Calculated properties

Y2Ru4IrB4 in Fmmm by DFT-r2SCAN -> volume-normalised absorption cross-section of a small spherical particle in water over 400–700 nm 16 μm²/μm³, volume-normalised absorption cross-section of a small spherical particle in water over 700–1350 nm 6.8 μm²/μm³
MgNiBi in P4/nmm by DFT-r2SCAN -> volume-normalised absorption cross-section of a small spherical particle in water over 400–700 nm 11 μm²/μm³, volume-normalised absorption cross-section of a small spherical particle in water over 700–1350 nm 11 μm²/μm³
PPdSn in No. 14 by DFT-r2SCAN -> volume-normalised absorption cross-section of a small spherical particle in water over 400–700 nm 9.8 μm²/μm³, volume-normalised absorption cross-section of a small spherical particle in water over 700–1350 nm 3.6 μm²/μm³
TaCo2B2 in P21/m by DFT-r2SCAN -> volume-normalised absorption cross-section of a small spherical particle in water over 400–700 nm 12 μm²/μm³, volume-normalised absorption cross-section of a small spherical particle in water over 700–1350 nm 3.5 μm²/μm³
La₄SbSe₂Si in No. 10 by r2SCAN+rVV10 -> volume-normalised absorption cross-section of a small spherical particle in water over 400–700 nm 13 μm²/μm³, volume-normalised absorption cross-section of a small spherical particle in water over 700–1350 nm 6.9 μm²/μm³
Cs₂O₁₂PaW₃ in No. 166 by DFT-r2SCAN -> volume-normalised absorption cross-section of a small spherical particle in water over 400–700 nm 0.38 μm²/μm³, volume-normalised absorption cross-section of a small spherical particle in water over 700–1350 nm 1.4 μm²/μm³
MgZn10In in Pmmm by DFT-r2SCAN -> volume-normalised absorption cross-section of a small spherical particle in water over 400–700 nm 6.0 μm²/μm³, volume-normalised absorption cross-section of a small spherical particle in water over 700–1350 nm 1.7 μm²/μm³
Sm-type Y by DFT-r2SCAN -> volume-normalised absorption cross-section of a small spherical particle in water over 400–700 nm 19 μm²/μm³, volume-normalised absorption cross-section of a small spherical particle in water over 700–1350 nm 5.2 μm²/μm³
BiMg₄Rh in No. 15 by DFT-r2SCAN -> volume-normalised absorption cross-section of a small spherical particle in water over 400–700 nm 13 μm²/μm³, volume-normalised absorption cross-section of a small spherical particle in water over 700–1350 nm 5.3 μm²/μm³
Ca₅Pt₂Sn₅ in No. 12 by DFT-r2SCAN -> volume-normalised absorption cross-section of a small spherical particle in water over 400–700 nm 17 μm²/μm³, volume-normalised absorption cross-section of a small spherical particle in water over 700–1350 nm 9.4 μm²/μm³
Au₃CaSn in No. 129 by DFT-r2SCAN -> volume-normalised absorption cross-section of a small spherical particle in water over 400–700 nm 26 μm²/μm³, volume-normalised absorption cross-section of a small spherical particle in water over 700–1350 nm 4.2 μm²/μm³
MgZnZr₂ in No. 8 by DFT-r2SCAN -> volume-normalised absorption cross-section of a small spherical particle in water over 400–700 nm 15 μm²/μm³, volume-normalised absorption cross-section of a small spherical particle in water over 700–1350 nm 5.1 μm²/μm³
CrGaRh₂ in No. 225 by DFT-r2SCAN -> volume-normalised absorption cross-section of a small spherical particle in water over 400–700 nm 13 μm²/μm³, volume-normalised absorption cross-section of a small spherical particle in water over 700–1350 nm 3.0 μm²/μm³
Bi₂La₄N in No. 139 by r2SCAN+rVV10 -> volume-normalised absorption cross-section of a small spherical particle in water over 400–700 nm 13 μm²/μm³, volume-normalised absorption cross-section of a small spherical particle in water over 700–1350 nm 11 μm²/μm³
AlCa₂Ni₂ in No. 15 by DFT-r2SCAN -> volume-normalised absorption cross-section of a small spherical particle in water over 400–700 nm 22 μm²/μm³, volume-normalised absorption cross-section of a small spherical particle in water over 700–1350 nm 5.1 μm²/μm³
Ag₂Au₆Sb in No. 12 by DFT-r2SCAN -> volume-normalised absorption cross-section of a small spherical particle in water over 400–700 nm 20 μm²/μm³, volume-normalised absorption cross-section of a small spherical particle in water over 700–1350 nm 3.3 μm²/μm³
InRh₆Zn₅ in No. 71 by DFT-r2SCAN -> volume-normalised absorption cross-section of a small spherical particle in water over 400–700 nm 19 μm²/μm³, volume-normalised absorption cross-section of a small spherical particle in water over 700–1350 nm 8.1 μm²/μm³
CaGa₂Pd₅ in No. 71 by DFT-r2SCAN -> volume-normalised absorption cross-section of a small spherical particle in water over 400–700 nm 16 μm²/μm³, volume-normalised absorption cross-section of a small spherical particle in water over 700–1350 nm 5.0 μm²/μm³
Ba₃Bi₄Pd₂ in No. 12 by r2SCAN+rVV10 -> volume-normalised absorption cross-section of a small spherical particle in water over 400–700 nm 15 μm²/μm³, volume-normalised absorption cross-section of a small spherical particle in water over 700–1350 nm 3.8 μm²/μm³
Sc2NbRh5B2 in P4/mbm by DFT-r2SCAN -> volume-normalised absorption cross-section of a small spherical particle in water over 400–700 nm 10 μm²/μm³, volume-normalised absorption cross-section of a small spherical particle in water over 700–1350 nm 4.8 μm²/μm³
AlNiRh₂ in No. 123 by DFT-r2SCAN -> volume-normalised absorption cross-section of a small spherical particle in water over 400–700 nm 14 μm²/μm³, volume-normalised absorption cross-section of a small spherical particle in water over 700–1350 nm 3.9 μm²/μm³
Pd₂RhZr in No. 123 by DFT-r2SCAN -> volume-normalised absorption cross-section of a small spherical particle in water over 400–700 nm 6.8 μm²/μm³, volume-normalised absorption cross-section of a small spherical particle in water over 700–1350 nm 4.0 μm²/μm³
Ir₄MgSc in No. 216 by DFT-r2SCAN -> volume-normalised absorption cross-section of a small spherical particle in water over 400–700 nm 9.6 μm²/μm³, volume-normalised absorption cross-section of a small spherical particle in water over 700–1350 nm 3.1 μm²/μm³
Ir₃Zn in No. 139 by DFT-r2SCAN -> volume-normalised absorption cross-section of a small spherical particle in water over 400–700 nm 8.8 μm²/μm³, volume-normalised absorption cross-section of a small spherical particle in water over 700–1350 nm 2.7 μm²/μm³
Au₃Zn₅ in No. 65 by DFT-r2SCAN -> volume-normalised absorption cross-section of a small spherical particle in water over 400–700 nm 13 μm²/μm³, volume-normalised absorption cross-section of a small spherical particle in water over 700–1350 nm 1.9 μm²/μm³
CuIn₂Pd₈ in No. 12 by DFT-r2SCAN -> volume-normalised absorption cross-section of a small spherical particle in water over 400–700 nm 19 μm²/μm³, volume-normalised absorption cross-section of a small spherical particle in water over 700–1350 nm 4.7 μm²/μm³
CsCu₄Se₃ in No. 123 by DFT-r2SCAN -> volume-normalised absorption cross-section of a small spherical particle in water over 400–700 nm 5.8 μm²/μm³, volume-normalised absorption cross-section of a small spherical particle in water over 700–1350 nm 5.8 μm²/μm³
AsHZr in No. 187 by DFT-r2SCAN -> volume-normalised absorption cross-section of a small spherical particle in water over 400–700 nm 7.8 μm²/μm³, volume-normalised absorption cross-section of a small spherical particle in water over 700–1350 nm 1.8 μm²/μm³
MnRu₃ in No. 194 by DFT-r2SCAN -> volume-normalised absorption cross-section of a small spherical particle in water over 400–700 nm 5.8 μm²/μm³, volume-normalised absorption cross-section of a small spherical particle in water over 700–1350 nm 2.7 μm²/μm³
Pb₂Se₆Sn₃ in No. 12 by r2SCAN+rVV10 -> volume-normalised absorption cross-section of a small spherical particle in water over 400–700 nm 7.8 μm²/μm³, volume-normalised absorption cross-section of a small spherical particle in water over 700–1350 nm 3.0 μm²/μm³
Ag₅BS₄ in No. 59 by DFT-r2SCAN -> volume-normalised absorption cross-section of a small spherical particle in water over 400–700 nm 7.8 μm²/μm³, volume-normalised absorption cross-section of a small spherical particle in water over 700–1350 nm 1.9 μm²/μm³
CeNi₄Si in No. 65 by DFT-r2SCAN -> volume-normalised absorption cross-section of a small spherical particle in water over 400–700 nm 17 μm²/μm³, volume-normalised absorption cross-section of a small spherical particle in water over 700–1350 nm 3.6 μm²/μm³